Formula, Space group, System, Theory, Ionization energy [eV]
monoclinic InAlO₃(001) surface, C2/m, 17.6 Å slab, DFT (PBE), 6.30